Cu-doped Σ3 (111)[1-10] symmetric tilt grain boundary of fcc Rh, 1 solute atom per 0.75 nm² | GGA-PBEsol (remark: the same calculation in r2SCAN missed its lab check) | segregation energy from a substitutional site in bulk Rh (negative if bound) (most stable site) -0.11 eV
gas-phase ion-pair formation e⁻ + Ir(hfac)(CO)2 → Ir(hfac)(CO)⁻ + CO⁺ + e⁻, hfac: hexafluoroacetylacetonato | ωB97M-V//ωB97X-D3(BJ) (remark: not checked against measurements) | thermochemical threshold energy at 0 K 14.61 eV
InGaZnO$_{4}$ quenched into the amorphous state at 270 K ps⁻¹, O atom (bonded to 2 In and 1 Zn at 1.87 to 2.10 Å), defect-free quenched configuration #4 | r2SCAN with semicore states (remark: such values missed their lab check; a learned potential made the glass) | quadrupole coupling C_Q of ¹⁷O 3.58 MHz
α-quartz SiO2(0001) with 9.7 geminal silanols per nm², after adsorbing 5.6 HCl per nm², 1.44 nm² cell | HSE06//r2SCAN+rVV10 | shift of the vacuum level from the unmodified surface (against the potential deep in the slab) 0.48 eV